LaScCu2O4 [P-3m1]; PBEsol; elastic stiffness constant C<sub>33</sub> 273.1 GPa; elastic stiffness constant C<sub>44</sub> 11.91 GPa; Poisson's ratio (Voigt–Reuss–Hill average) 0.398; polycrystalline P-wave velocity 5.506 km/s; transverse elastic wave velocity in the polycrystal 2.267 km/s; Debye characteristic temperature from elastic data 308.1 K
ZnHOF [R3m], started as Cm; r2SCAN+D3(BJ)-ATM; total (electronic + ionic) dielectric constant 6.8
lanthanum iron germanide LaFeGe<sub>3</sub> [I4mm], biaxially strained by -2.25% in the (001) plane, cell otherwise fixed; r2SCAN+SOC; calculated E<sub>g</sub> 0.00 eV
Zn<sub>2</sub>SnSeS<sub>3</sub> [Cm]; r2SCAN; ΔE<sub>f</sub> -0.72 eV per atom
strontium selenide Sr<sub>2</sub>Se<sub>3</sub> [I4<sub>1</sub>md], 4 GPa; r2SCAN; mean atomic volume 26.1 A^3/atom
L10 AuCu [P4/mmm]; GW (G0W0@PBE); calculated E<sub>g</sub> 0.00 eV
lanthanum yttrium hydride LaYH<sub>4</sub> [P4/mmm], 1/1 superlattice; vdW-DF-C09; average DOS within approximately ±0.4 eV of the Fermi level 0.273 states/eV per atom
ordered Sn<sub>0.25</sub>Si<sub>0.75</sub> [Cm], (001) in-plane biaxial strain of +1.5%; r2SCANh; calculated E<sub>g</sub> 0.94 eV